{"compound": "tetragonal Ho3 N4 O1 P1", "space_group": "I4/mcm", "method": "r²SCAN", "remark": "4f moments left out", "total magnetic moment per atom [μB/atom]": 0.00}
{"compound": "trigonal As1 Hf9 Sc3 Te23", "space_group": "P31m", "method": "r²SCAN", "total magnetic moment per atom [μB/atom]": 0.00}
{"compound": "rhombohedral Al3 Cd1 Cs1 Ge6 Sn2 Te4", "space_group": "R-3m", "method": "r2SCAN+rVV10", "total magnetic moment per atom [μB/atom]": 0.00}
{"compound": "monoclinic Co1 P2 Ru1", "space_group": "P2_1/m", "method": "r²SCAN", "total magnetic moment per atom [μB/atom]": 0.00}